{"formula": "InAgTe2", "sg": "No. 160", "measured": "InAgTe2 (chalcopyrite, I-42d): bulk modulus = 29.6 GPa", "xc": "PET-OMat-S (machine-learned potential)", "incompressibility [GPa]": 33}
{"formula": "V3Ti2CN4", "sg": "No. 187", "case": "cell parameters taken from Ti2Nb3CN4", "xc": "LDA", "N(E) within ~0.2 eV of EF [states/eV per atom]": 0.753, "maximum site-projected spin moment [μB]": 0.004}
{"formula": "Fe5Zr", "sg": "No. 216", "xc": "r2SCAN", "theoretical density [g/cc]": 7.567, "average distance from each atom to its closest neighbor [Å]": 2.564, "unit-cell parameter a [Å]": 6.877, "avg. distance from Fe to its 6 NNs [Å]": 2.515}
{"formula": "AgBa2O4", "sg": "No. 139", "xc": "r2SCAN", "basal-plane resistivity due to electron-phonon scattering at 300 K [micro-ohm cm]": 18.71, "λe-ph": 0.237, "mean free path of electrons at 300 K [nm]": 12.10}